1. C40 VSi2 (P6422), (11-21) surface: DFT (r2SCAN) electron work function 4.42 eV [experiment: VSi2 (P6222): work function 3.2 eV (298 K)]